First-principles data

With PW91, we obtain for NbCo [No. 221] a mean density of states in a window of roughly ±0.2 eV centred on EF of 0.850 states/eV per atom, an avg. Fermi velocity vF of 3.507 10⁵ m/s, a spin polarization near EF of 18.53 % and a maximum spin magnetic moment on a single atom of 1.372 Bohr magnetons. With SevenNet-0 (machine-learned potential), we obtain for Hf₈C₅ [No. 166] a cell volume per atom of 15.3 Å^3/atom. With DFT (r2SCAN), we obtain for Fe3Co10Pt [P3m1] a magnetic moment of 1.83 μ_B/atom. With rev-vdW-DF2, we obtain for Ti2NbVSi8 [C222] an E_f of -0.52 eV atom⁻¹. With DFT (r2SCAN), we obtain for Sc3InN4 [Cmmm] (remark: doubtful: it includes the strain energy of another functional's geometry) an E_f of -1.62 eV atom⁻¹. Calculations on HfSi₂O₆ [No. 21] (shear strain of +3.6% between the [100] and [001] directions) with DFT (PBE) (remark: doubtful) yield a hole eff. mass (directional harmonic avg.) of 1.978 m_e. Calculations on cubic LaAlO3 [Pm-3m] (+2.4% biaxial strain in the (001) plane, other dimensions held) with PW91 (remark: doubtful) yield a hole eff. mass (directional harmonic avg.) of 0.927 m_e. Calculations on TiCrCSi [No. 160] (-4.5% strain along the [0001] axis, no transverse cell relaxation) with DFT (PBEsol) yield a mean density of states in a window of roughly ±0.2 eV centred on EF of 0.855 states/eV per atom, an avg. Fermi velocity vF of 2.354 10⁵ m/s, an energy relative to the unstrained structure of 25.77 meV/atom and a uniaxial stress (+ tensile, − compressive) of -16.19 GPa. Calculations on Hf₃SiNb₂N₆ [No. 164] (ε_[112̄0] = +1.5%, uniaxial) with PET-OMat-S (machine-learned potential) yield an energy relative to the unstrained structure of 1.305 meV/atom and a uniaxial stress (+ tensile, − compressive) of 2.379 GPa. Calculations on CoRhAl [P3m1] with SevenNet-0 (machine-learned potential) yield an E_f of -0.21 eV atom⁻¹. Calculations on Ba2TiRuO6 [P4/mmm] (-2% biaxial strain in the (001) plane) with DFT (PBEsol) yield a mean density of states in a window of roughly ±0.2 eV centred on EF of 0.354 states/eV per atom, a maximum spin magnetic moment on a single atom of 0.002 Bohr magnetons and an average in-plane stress (σxx + σyy)/2 (tensile > 0) of -8.225 GPa. Calculations on thortveitite-type Mg2As2O7 [C2/m] (+0.8% uniaxial strain along [100]) with HSE06@PBE yield a calculated band gap Eg of 5.14 eV. Calculations on Ba₂SnZrO₆ [No. 123] with MACE-MPA-0 (machine-learned potential) yield an elastic stiffness coefficient c44 of 79.18 GPa. Calculations on MoAlN [No. 129] with PET-MAD-S 1.6 (machine-learned potential) yield an elastic stiffness coefficient c11 of 376.6 GPa, an elastic stiffness coefficient c12 of 152.1 GPa, an elastic stiffness coefficient c13 of 118.3 GPa, an elastic stiffness coefficient c33 of 296.2 GPa and an elastic stiffness coefficient c44 of -88.54 GPa. With rev-vdW-DF2, we obtain for HfPtSe₄ [No. 164] ((0001) biaxial strain, ε = -0.75%) a strain along the (0001) plane normal of 0.711 %. Calculations on Hf₃ZrC₂N₂ [No. 6] (ε_[001] = +0.5%, uniaxial) with DFT (PBEsol) yield a calculated band gap Eg of 0.00 eV.